[r²SCAN with HSE06's shift] a-GeAsTe (atomic ratio Ge:As:Te = 10:5:85) (remark: a learned potential made the glass; this method failed a lab check: Tauc gap, between like materials): calculated Tauc band gap = 0.631 eV